Simulation summary

Ru substituting for Pb in galena (PbS) [Fm-3m] (1 in 16) was studied in r2SCAN-L (remark: doubtful: it includes the strain energy of another functional's geometry), where its substitution energy equals 2.87 eV.

Within r2SCAN, the (101) facet of tetragonal Ti$_3$Nb$_2$Ru$_5$ intermetallic [P4/mmm] (12.0 Å slab) is found to have a workfunction of 3.65 eV.